Calculated properties

Crystal, Space group, System, Functional, Remark, Result
H-decorated O vacancy near the interface of amorphous HfO2 on amorphous Al2O3, -, 0.1 Å into the amorphous Al2O3 from interface 1, TASK, one site in one model; a metastable level in HSE06; the glass itself may hold the carrier; the passivant doesn't stay bonded at the defect; the defect moves or rebonds away from this site; a nearby site is lower; a lower state of another sort isn't counted; includes a wider rearrangement of the stack; its depth differs with its charge; the same calculation in HSE06 missed its lab check, "E_t − E_v (+3/+2), a-HfO2 5.17 eV"
theta-Al2O3, #12, "H-Mg pair (H_i–Mg_Al), charge +1, spin 1/2, on the Al site with 6 O at a mean 1.93 Å, about C1 symmetry, nucleus: O with 3 Al at 1.77 to 1.87 Å, 2.63 Å from the atom with the most spin", HSE06 hybrid DFT, "HSE06, which gave the structure, may spread the hole too far", ¹⁷O hyperfine coupling (A_xx + A_yy + A_zz)/3 -10.0 MHz; ¹⁷O anisotropic hfi parameter (A∥ − a)/2 -10.1 MHz; ¹⁷O NQCC 3.81 MHz; electric field gradient asymmetry parameter 0.36; local spin population from Voronoi analysis 0.056 electrons; N_s↑ − N_s↓ in the atom's PAW sphere 0.002 electrons
"Si0.5Ge0.5(100)-2×1 with one H per dimer atom, post-adsorption of 2.4 HCl/nm²", -, "removal of one surface atom as GeH2(g), 1.23 nm² cell", rev-vdW-DF2//r2SCAN+rVV10, "not checked against measurements; a rebuilt layer, which a real surface needn't reach; an upper bound; one random arrangement of the alloy", "energy cost of removal at the easiest site found, with any ligands abstracted from the surface 2.75 eV"
clean (100) surface of MgO, -, "N atom (bonded to 2 C and Zr, and to Mg of the surface; N-C 1.46 Å, N-Zr 2.09 Å, N-surface Mg 2.45 Å) of intact adsorbed Zr(NMe2)4, coverage 0.71 per nm²", r2SCAN ΔSCF on r2SCAN+rVV10 geometries, "its lab check passed, but had no case like this", "N 1s BE (vs. E_vac of the adsorbate-free surface, one-point calibration to experiment) 402.70 eV"
amorphous InGaO_x (In/Ga = 2/1), -, "O atom (bonded to 3 In and 1 Ga at 2.00 to 2.24 Å) (the higher in coupling of 2 such), defect-free, quenched sample 3", HSE06 on r2SCAN geometries, such values missed their lab check; a learned potential made the glass, C_Q(¹⁷O) 2.32 MHz
"HfSi(210) surface reaction SiBrCH3* → SiCH3* + Br* (Si-terminated slab, cell edges b < c < a)", -, -, harmonic transition-state theory on RPBE//rev-vdW-DF2, "only an estimate, as no saddle converged", "log10 of the forward rate coefficient in s⁻¹ at 200 °C 12.1; log10 of the forward rate coefficient in s⁻¹ at 300 °C 12.2; log10 of the forward rate coefficient in s⁻¹ at 400 °C 12.3; log10(k_rev/s⁻¹) at 300 °C, per site at unit coverages 12.3"
a Si dangling bond (backed by three N) with As in place of the Si near the interface of Si3N4 on the polar faces of GaN, -, "5.1 Å into the amorphous Si3N4 from interface 2, the N face, (000-1), of GaN against Si3N4", HISS, one site in one model; the same calculation in HSE06 missed its lab check, 0/-1 trap level above the GaN valence band edge 3.27 eV; -1/-2 trap level above the GaN valence band edge 3.85 eV
am-Ga2O3, -, "Ga atom (bonded to 4 O; 3.06 Å from the defect) at interstitial H (charge +1; as a hydroxyl; nearest metals Ga at 2.4 Å, Ga at 2.5 Å, Ga at 3.0 Å, Ga at 3.1 Å and Ga at 3.2 Å)", r2SCAN meta-GGA, "not checked against measurements; a learned potential made the glass; without the cell's charged background, about 0.2 eV higher per unit of positive charge; with the core hole its sign may differ", "initial-state ΔBE(Ga 1s) vs. the Ga mean in the defect-free film -0.17 eV; ΔE_B(Ga 1s, initial state) with respect to the same site in the defect-free cell 0.10 eV"
amorphous Al2O3 between Mo(110) electrodes with 6.2 more O per nm², -, "interstitial H (3.3 Å into the electrode from the electrode's outer plane; nearest its centre are H at 0.0 Å, Mo at 1.9 Å and Mo at 1.9 Å) in a stack", PBEsol on r2SCAN geometries, "atoms' shifts narrowly missed their lab check; one small model of the interface; the stack has a lower, rebuilt form", "change in Mo 3d binding energy on introducing the defect (initial-state model, 3-atom average at 3.6 Å from the defect centre) 0.01 eV; defect-induced Mo 3d BE shift in the initial-state approximation (one atom, 3.7 Å from the defect center) 0.00 eV; defect-induced Mo 3d BE shift in the initial-state approximation (one atom, 3.8 Å from the defect center) 0.00 eV; defect-induced Mo 3d BE shift in the initial-state approximation (one atom, 3.9 Å from the defect center) -0.03 eV"
the reaction Ni(C2H4)Cl* → NiCl* + C2H4* on Al-terminated NiAl(100), -, -, RPBE//rev-vdW-DF2, -, activation energy from the adsorbed reactant 0.58 eV
alpha-quartz SiO2, -, "F-C pair (F_O–C_O), net spin 1 μB at charge 0 and 0 μB at charge -1", DD-r2SCAN, -, "generalized coordinate change ΔQ, charge states 0/-1 1.61 amu^½ Å; maximum ionic displacement between the 0 and -1 charge states 0.10 Å"
B4C, #8, "substitutional Se impurity at the C site (Se_C), on the 2a site with 6 B neighbours at a mean 1.74 Å", r2SCAN meta-GGA, -, "d_min(Se–B), q = +2 1.89 Å; off-center distance of the Se dopant, charge state +2 0.15 Å; d_min(Se–B), q = 0 1.86 Å; off-center distance of the Se dopant, charge state 0 0.56 Å; d_min(Se–B), q = -2 1.91 Å; off-center distance of the Se dopant, charge state -2 0.76 Å"
the aqueous cleavage of the Al-N bond of Al(NH2)2(NH3)-NHAl(NH2)2(NH3) (a cluster model of AlN) by acid hydrolysis with H3O⁺, -, "3 further explicit waters, etchant at 1 mol/L, hydrolysis", PBE0-D3(BJ)/SMD//B3LYP-D4, "this method missed its lab check; the change with temperature is unreliable; the metal has fewer neighbors than in many solids, so may react far more easily than its film; the metal may hold too few waters; ωB97M-V's barriers on metals are below measured ones; forms with a further bridge, which can be much lower, were left out", log10 of the per-bond transition state theory rate in s⁻¹ at 80 °C in 1 M etchant 5.1; log10 of the per-bond transition state theory rate in s⁻¹ at 160 °C in 1 M etchant 6.6
β-Si3N4(0001) with 6.0 × 10^14 cm⁻² NH2 and 6.0 × 10^14 cm⁻² NH, -, "etch step (*N)2(*NH)SiF + HF(g) + H2O(g) → (*N)2SiF2···*NH2 + H2O(g) (HF adding across the Si-N back bond (to *NH), with H2O as the proton's relay), 1.50 nm² cell", transition-state theory on HSE06-D3(BJ)//r2SCAN+rVV10, r2SCAN+rVV10 missed its lab check on barriers; a lower path may exist, "common logarithm of the elementary-step rate constant in s⁻¹ at 25 °C, referenced to the adsorbed state -12.4; common logarithm of the elementary-step rate constant in s⁻¹ at 250 °C, referenced to the adsorbed state -1.8; common logarithm of the elementary-step rate constant in s⁻¹ at 600 °C, referenced to the adsorbed state 3.9"
diamond cubic Si, -, "N-Te pair (N_i–Te_Si), in its lowest form at each charge", HSE06 hybrid DFT, -, "minimum principal component of the elastic dipole tensor, charge state +1, Fermi level at the valence band maximum (positive for expansion) 8.3 eV; elastic dipole P_mid (intermediate eigenvalue, positive for outward expansion of the crystal), charge +1, E_F = VBM 8.7 eV; maximum principal elastic dipole, charge +1, E_F − E_VBM = 0 (positive for expansion) 22.9 eV"
"Si2H6* → SiH3SiH2* + H* on NiSi(111), Ni/Si termination, 1.9 OCH(CH3)CH2NMe2 per nm² precoverage", -, "1.54 nm² cell, dmap: 1-dimethylamino-2-propoxide", rev-vdW-DF2, this method missed its lab check on clean surfaces' barriers; the layer has a lower arrangement that the search missed; the surface itself rearranges; the clean surface's cell may differ in width; the clean surface's value is doubtful, "transition-state destabilisation relative to the clean surface, both energies referenced to the gas (positive = less stable) 0.06 eV"
an extra Ag atom in amorphous Ni55W45, -, "relaxed from the largest voids, mean over sites", RPBE on r2SCAN geometries, not checked against measurements; a learned potential made the glass, solution energy with bulk silver as the reference state 1.54 eV
pristine Pt(111), -, "Cl atom (in Cl3MoO; bonded to Mo) of the adsorbed product of the step MoOCl4 → MoOCl3* + Cl*, coverage 0.94 per nm²", r2SCAN ΔSCF on r2SCAN+rVV10 geometries, not checked against measurements; the program warned about the relaxation's electronic state; the product may have lower forms, "Cl 2p3/2 BE shift, initial-state part (adsorbate-free surface WF added, reference: Cl bonded to Mo in gas-phase MoOCl4) -0.53 eV"
CHCHCCCHCHC* dissociation into CCHCHCC* and C2H2* on Ir(100), -, -, harmonic transition-state theory on r2SCAN+rVV10//rev-vdW-DF2, the same calculation in rev-vdW-DF2 missed its lab check on barriers, "log10 of the forward rate coefficient in s⁻¹ at 200 °C -1.1; log10 of the forward rate coefficient in s⁻¹ at 300 °C 1.4; log10 of the forward rate coefficient in s⁻¹ at 400 °C 3.2; log10(k_rev/s⁻¹) at 300 °C, per site at unit coverages -0.5"
monoclinic ZrO2, P21/c, "Ti on Zr's site next to interstitial O, charge +1, C1 symmetry, local vibrational mode: the only one, mainly a stretch of O-O", r2SCAN meta-GGA, -, fraction of the mode's kinetic energy on one O atom 1.38 Å from the defect O atom 0.52; fractional contribution of the defect's oxygen atom to the kinetic energy of the mode 0.47
the reaction CH2C* → CH2* + C* on Al/Ru-terminated RuAl(110), -, -, harmonic transition-state theory on optB88-vdW//rev-vdW-DF2, the same calculation in rev-vdW-DF2 missed its lab check on barriers, "log10 of the forward rate coefficient in s⁻¹ at 200 °C -4.1; log10 of the forward rate coefficient in s⁻¹ at 300 °C -1.2; log10 of the forward rate coefficient in s⁻¹ at 400 °C 0.9; log10(k_rev/s⁻¹) at 300 °C, per site at unit coverages -0.1"
cassiterite (SnO2), -, "substitutional Bi impurity at the Sn site (Bi_Sn), net spin 1 μB at charge 0 and 0 μB at charge -1", HISS, this method missed its lab check, (0/-) level relative to the valence band maximum 3.06 eV; (0/-) level's depth below the conduction band minimum 0.99 eV
short-circuited HfN(111)/HfO2(001)/HfN(111) capacitor with a polar Pca2_1 film and N-terminated electrodes, -, "8 cation planes thick, rock-salt HfN strained to fit the film, abrupt single-domain model, polarization counted from cubic fluorite, planes counted from the interface that the polarization points away from", r2SCAN+rVV10, not checked against measurements; the electrode is strained by up to 5.8%; an electrode reconstructed, cation–anion polar displacement along the film normal in cation plane 2 0.28 Å; cation–anion polar displacement along the film normal in cation plane 3 0.31 Å; cation–anion polar displacement along the film normal in cation plane 4 0.31 Å; cation–anion polar displacement along the film normal in cation plane 5 0.32 Å; cation–anion polar displacement along the film normal in cation plane 6 0.33 Å; cation–anion polar displacement along the film normal in cation plane 7 0.31 Å
the reaction ZrI4(g) + 2 Si2H6(g) → ZrSi2(s) + 2 SiI2(g) + 6 H2(g), -, -, optB88-vdW//rev-vdW-DF2, "this method missed its lab check, putting depositions too far uphill", "ZPE-uncorrected reaction energy (electronic energies only) 2.70 eV; reaction free energy ΔG(T = 200 °C, p_i = 1 bar for each gas) -0.27 eV; reaction free energy ΔG(T = 300 °C, p_i = 1 bar for each gas) -0.82 eV; reaction free energy ΔG(T = 400 °C, p_i = 1 bar for each gas) -1.38 eV"